Simulation summary

Co substitution for Si at the (112)[1-10] symmetric tilt GB in C11b-type MoSi2, substituting for Si 2.8 Å from the boundary plane, one solute atom per 0.82 nm² by r2SCAN meta-GGA (remark: not checked against measurements) => E_seg relative to a substitutional site in bulk MoSi2 (negative if bound) -0.47 eV